Calculated properties

Q: What does rev-vdW-DF2//r2SCAN+rVV10 give for the reaction O-[C3H9Si]* + MoCl5 → O-MoCl4* + [C3H9Si]Cl at a full inhibitor layer of (dimethylamino)trimethylsilane (bound by SiMe3(NMe2) + H* → SiC3H9* + C2H7N; 2.5 per nm²), less one molecule per cell, on alpha-cristobalite SiO2(101) with 4.9 surface hydroxyls per nm² present as single silanols (1.63 nm² cell) (remark: not checked against measurements; an unconfirmed saddle)?
A: The transition-state energy (relative to the separated reactants) is 2.02 eV and the activation barrier (from the adsorbed state) is 2.70 eV.

Task: estimate the transition-state theory on optB88-vdW//r2SCAN+rVV10 result for the reaction [C12H28NSi]* + Ru(EtCp)2 → EtCp* + [C12H28NSi]Ru(EtCp)* (Ru(EtCp)2 = bis(ethylcyclopentadienyl)ruthenium) at a full inhibitor layer of (dimethylamino)dimethyl(octyl)silane (bound by SiMe2(nOct)(NMe2) → SiC12H28N* + ½ H2; 1.1 per nm²) on bare TiN(100) (1.78 nm² cell, gas at 10 Pa) (remark: not checked against measurements; from a constrained structure, not a true saddle; its electronic state is in doubt; the final products' energy is unknown; with estimated vibrations).
Answer: log10 of the net rate per site in s⁻¹, ignoring competing reactions (150 °C) -53.0, log10 of the net rate per site in s⁻¹, ignoring competing reactions (250 °C) -43.1 and log10 of the net rate per site in s⁻¹, ignoring competing reactions (350 °C) -36.3